First-principles data

a Ge vacancy near the interface of GeO2 on Ge(001), 0.9 Å into the Ge from interface 1, at a site bonded to 2 Ge + 2 O by DFT-HSE06 (remark: one site in one model; one charge is only metastable; the defect moves or rebonds away from this site; includes a wider rearrangement of the stack; the carrier is trapped on other atoms nearby; not converged with the cell's size; this method missed its lab check) -> transition level above valence band of Ge (0/-1) 1.05 eV, transition level below conduction band of Ge (0/-1) -0.39 eV, transition level above valence band of amorphous GeO2 (0/-1) 4.60 eV, transition level below conduction band of amorphous GeO2 (0/-1) 0.58 eV
H interstitial near the HfO2–Ge(001) interface, 3.8 Å into the amorphous HfO2 from interface 1, the upper (001) face of Ge against HfO2, bonded to 1 O at charge +1, bonded to 3 Hf at charge -1 by HISS (remark: one site in one model; a metastable level in HSE06; includes a wider rearrangement of the stack; its rebonding leaves an atom further out short of a bond; the same calculation in HSE06 missed its lab check) -> transition level above valence band of Ge (0/-1) 0.29 eV